First-principles data

amorphous In-Ga-Zn oxide (In:Ga:Zn = 4:2:3), O atom (bonded to 1 In, 1 Ga and 1 Zn; 3.18 Å from the defect) at an O vacancy (charge 0; the missing O was bonded to 1 In, 1 Ga and 1 Zn; nearest metals Ga at 1.7 Å, Zn at 1.9 Å, In at 2.4 Å, Zn at 3.0 Å and Zn at 3.5 Å) / DFT-r2SCAN (remark: not checked against measurements; a learned potential made the glass; with the core hole its sign may differ) / initial-state O 1s binding-energy shift (relative to its element's mean in the defect-free film) -0.42 eV / initial-state O 1s binding-energy shift (relative to the same atom without the defect) 0.04 eV
OH/H-terminated GaN(10-10) (OH on every top Ga, H on every top N) with 6.1 HCl nm⁻² adsorbed, removal of one surface atom as GaCl3(g), periodic surface cell, 0.99 nm² in area / r²SCAN+rVV10 (remark: not checked against measurements; a rebuilt layer, which a real surface needn't reach; an upper bound) / removal energy (at the easiest site found, with any ligands taken from the surface) 1.94 eV
Zr replacing Cu at the coincidence interface between the Al-terminated (001) face of θ-phase CuAl2 and a graphene bilayer, 1.08 nm² per solute atom, 3:20 coincidence of surface unit cells, 15° in-plane rotation, strain in graphene of 3.5% and -0.4% / RPBE+D4 (remark: the same calculation in r2SCAN missed its lab check; an idealized interface, with no sites tried inside the graphene; a lower, rearranged form isn't counted; its dispersion energy is unsure; its electronic state is unsure) / Rice-Wang change in the work of separation per solute atom (negative if embrittling) (solute on the CuAl2 fracture surface) 0.00 eV
4H-silicon carbide, F(i)–F(C) center, C_k site, net magnetic moment 0 μB when the charge is +2 and 1 μB when it is +1 / DFT-r2SCAN (remark: such barriers missed their lab check, and real ones can be far lower) / Marcus capture barrier (electron capture at charge +2) 0.58 eV